Simulation summary

When TaNbRu3Co3 (P4mm) is calculated with DFT (PBEsol), the average volume per atom is 13.0 Å3/atom. When PdMoTa2 (Fm-3m) is calculated with DFT (PBEsol), the average volume per atom is 16.3 Å3/atom.